According to DFT (PBEsol), a neutral Se vacancy in Cd6SSe2Te3 (C222) (24-atom cell, from the pure elements) has a formation energy E_f of 2.60 eV. According to HSE06 hybrid DFT, neutral Oᵢ in RuRh₄ (C2/m, No. 12) (30-atom simulation cell, Rh-rich chemical potentials) (remark: doubtful: it includes the strain energy of another functional's geometry) has a formation energy E_f of 0.78 eV. At the DFT (PBEsol) level, a neutral Hf vacancy in ScHfPd6 (P63/mmc) (32-atom cell, from the pure elements) shows a formation energy E_f of 5.72 eV. At the TM level, neutral Va_V in TiV₂MoO₁₀ (P4, No. 75) (vs. pure elements, 28 atoms/cell) (remark: doubtful: it includes the strain energy of another functional's geometry) shows a formation energy E_f of 10.25 eV. According to PET-MAD-S 1.6 (machine-learned potential), neutral v_Sn (5-fold site) in Y₂Pd₄GaSn₃ (P-4m2, No. 115) (vs. pure elements, 30 atoms/cell) has a formation energy E_f of 1.47 eV. At the DFT (PBEsol) level, neutral v_Mn in MnNiZn₆ (P4/mmm, No. 123) (vs. pure elements, 32 atoms/cell) shows a formation energy E_f of 0.32 eV. At the SevenNet-0 (machine-learned potential) level, neutral v_Gd (site 1 of 4) in Gd₂Ge₂O₇ (P1, No. 1) (vs. pure elements, 44 atoms/cell) shows a formation energy E_f of 12.98 eV. According to MACE-MPA-0 (machine-learned potential), neutral v_Ca in SrCaAuAl (Amm2, No. 38) (vs. pure elements, 24 atoms/cell) has a formation energy E_f of 1.74 eV.